CuPt3O4 (space group No. 65) / r2SCAN+U / volume: 12 Å³/atom
SrTi2SnO6 (space group No. 225) / r2SCAN / volume: 12 Å³/atom
Sc4FeRu4Rh (space group No. 83) / r2SCAN / volume: 16 Å³/atom
CuPdPt2O7 (space group No. 65) / r2SCAN+U / volume: 12 Å³/atom